Compound & Space group & Case & Functional & Work function φ [eV] \\
\hline
BiInAg(001) slab & Immm, #71 & film thickness 17.6 Å & DFT-LDA & 4.62 \\